W3Hf2Ta3C8 [P2/m, no. 10], at the lattice parameters of Cr3Hf2Ta3C8 / HSE12s / average DOS within approximately ±0.4 eV of the Fermi level 0.229 states/eV per atom
Ni8As2P [C2/m, no. 12], -1.6% equibiaxial strain in (001) / DFT (PBEsol) / average DOS within approximately ±0.4 eV of the Fermi level 0.560 states/eV per atom / E_strain 4.568 meV/atom / average in-plane stress (tensile positive) -4.197 GPa
Fe2Ni3Ge [P-3m1, no. 164] / TM / average DOS within approximately ±0.4 eV of the Fermi level 0.756 states/eV per atom / spin polarization near the Fermi level -38.35 % / maximum local spin moment 2.733 μ_B
HfZrTaNbSn2 [Aem2] / mBEEF / average DOS within approximately ±0.4 eV of the Fermi level 0.572 states/eV per atom